First-principles data

1. fully strained Si₀.₅Ge₀.₅ epilayer on (001)-oriented silicon, Ge vacancy (charge 0; 3.5 Å into the Si0.5Ge0.5 from the interface; nearest its centre are Si at 2.0 Å, Si at 2.0 Å and Ge at 2.1 Å) in a stack: PBEsol on HSE06 geometries (remark: atoms' shifts narrowly missed their lab check; one small model of the interface) initial-state contribution to the defect-induced Si 2p binding-energy shift ΔEB of an individual atom 2.0 Å from the defect center (algebraically lower of 2 distinct shifts at that distance) 0.34 eV, initial-state Si 2p core-electron binding energy shift (ΔCEBE) induced by the defect on one atom lying 2.0 Å from its centre, the higher in value of 2 classes at that radius 0.41 eV, initial-state contribution to the defect-induced Ge 2p binding-energy shift ΔEB, averaged over 2 atoms at a distance of 2.1 Å from the defect center 0.05 eV, initial-state contribution to the defect-induced Si 2p binding-energy shift ΔEB, averaged over 2 atoms at a distance of 3.5 Å from the defect center 0.30 eV, defect-induced Si 2p BE shift in the initial-state approximation (one atom, 3.6 Å from the defect center) 0.26 eV, defect-induced Ge 2p BE shift in the initial-state approximation (one atom, 3.6 Å from the defect center) 0.09 eV
2. SiO2 on Si(001), P on Si's site with added H (charge +2; 2.7 Å into the Si from the interface; nearest its centre are H at 2.0 Å, P at 2.0 Å and Si at 2.0 Å) in a stack: PBEsol on HSE06 geometries (remark: atoms' shifts narrowly missed their lab check; one small model of the interface) defect-induced Si 2p BE shift in the initial-state approximation (one atom, 4.2 Å from the defect center) 1.12 eV, defect-induced O 1s BE shift in the initial-state approximation (one atom, 4.5 Å from the defect center) 0.75 eV, defect-induced Si 2p BE shift in the initial-state approximation (one atom, 5.0 Å from the defect center) 0.67 eV, defect-induced Si 2p BE shift in the initial-state approximation (one atom, 5.4 Å from the defect center) 0.61 eV, defect-induced O 1s BE shift in the initial-state approximation (one atom, 5.4 Å from the defect center) 0.65 eV
3. amorphous SiO₂ with a monoclinic HfO₂(001) overlayer, O vacancy with added 2 F (charge 0; 0.1 Å into the amorphous SiO2 from the interface; nearest its centre are F at 1.1 Å, F at 1.4 Å and Si at 2.0 Å) in a stack: PBEsol on HSE06 geometries (remark: atoms' shifts narrowly missed their lab check; one small model of the interface; atoms move off their sites) defect-induced Si 2p BE shift in the initial-state approximation (one atom, 3.5 Å from the defect center) -0.13 eV, defect-induced O 1s BE shift in the initial-state approximation (one atom, 3.6 Å from the defect center) 0.15 eV, defect-induced Hf 4f BE shift in the initial-state approximation (one atom, 3.8 Å from the defect center) -0.35 eV, initial-state contribution to the defect-induced O 1s binding-energy shift ΔEB of an individual atom 3.9 Å from the defect center (algebraically lower of 2 distinct shifts at that distance) -0.43 eV, initial-state O 1s core-electron binding energy shift (ΔCEBE) induced by the defect on one atom lying 3.9 Å from its centre, the higher in value of 2 classes at that radius -0.05 eV, defect-induced Si 2p BE shift in the initial-state approximation (one atom, 4.4 Å from the defect center) -0.29 eV
4. SiO₂/strained-Si₀.₇₅Ge₀.₂₅(001) (in-plane lattice constant of Si), Ge vacancy (charge -2; 7.7 Å into the Si0.75Ge0.25 from the interface; nearest its centre are Si at 1.2 Å, Ge at 2.1 Å and Si at 2.1 Å) in a stack: PBEsol on HSE06 geometries (remark: atoms' shifts narrowly missed their lab check; one small model of the interface; the alloy is an ordered stand-in) defect-induced Si 2p BE shift in the initial-state approximation (one atom, 1.2 Å from the defect center) 0.40 eV, defect-induced Ge 2p BE shift in the initial-state approximation (one atom, 2.1 Å from the defect center) -0.84 eV, initial-state contribution to the defect-induced Si 2p binding-energy shift ΔEB of an individual atom 2.1 Å from the defect center (algebraically lower of 2 distinct shifts at that distance) -0.65 eV, initial-state Si 2p core-electron binding energy shift (ΔCEBE) induced by the defect on one atom lying 2.1 Å from its centre, the higher in value of 2 classes at that radius -0.56 eV, change in Si 2p binding energy on introducing the defect (initial-state model, single-atom value, 3rd highest among 3 kinds of site 3.5 Å from the defect centre) -0.61 eV, initial-state contribution to the defect-induced Si 2p binding-energy shift ΔEB of an individual atom 3.5 Å from the defect center (algebraically 2nd highest of 3 distinct shifts at that distance) -0.55 eV